Calculated properties

AgAl$_2$S$_4$ (P$\bar{4}$2m) by DFT-PBEsol → D(E) averaged from about 0.2 eV below to about 0.2 eV above E$_F$ 0.562 states/eV per atom, G$_H$ 15.65 GPa, polycrystalline Young's modulus (Hill) 42.01 GPa, single-crystal elastic constant C11 61.66 GPa, single-crystal elastic constant C12 50.38 GPa, single-crystal elastic constant C13 29.38 GPa